1. bare TiN(100) slab, reaction [C8H17O3P]H* + Ru(EtCp)2 → [C8H17O3P]Ru(EtCp)* + EtCpH (Ru(EtCp)2 = bis(ethylcyclopentadienyl)ruthenium) at a full inhibitor layer of octylphosphonic acid (bound by OctPO3H2 → PC8H18O3* + ½ H2; 5.0 per nm²), surface cell area 1.78 nm², p = 10 Pa: transition-state theory on r²SCAN+rVV10 (remark: not checked against measurements; from a constrained structure, not a true saddle; its electronic state is in doubt; the final products' energy is unknown; with estimated vibrations) log10(r_net / s⁻¹) per site at 150 °C, competing reactions neglected -91.3, log10(r_net / s⁻¹) per site at 250 °C, competing reactions neglected -74.0, log10(r_net / s⁻¹) per site at 350 °C, competing reactions neglected -62.3